First-principles data

formula	space group	case	theory	result
NiCo2Fe	#12	+3% uniaxial strain along [010]	r2SCAN+rVV10	net moment 1.8 μB/atom
Mn2La2O7	#227	-	DFT (PBEsol)	lowest optical phonon at the zone centre (negative if imaginary) 22.66 cm⁻¹
IrCaS2O	#63	at 5 GPa	r2SCAN meta-GGA	lattice constant a 3.576 Å; lattice constant b 10.96 Å; lattice constant c 7.923 Å; density 6.682 g/cm³; mean distance to the nearest neighbour 2.248 Å; shortest distance from Ir to its first shell of neighbours 2.154 Å
GaIn2ScO6	#146	-0.8% uniaxial strain along [11-20]	HSE06 hybrid DFT	calculated band gap 4.3 eV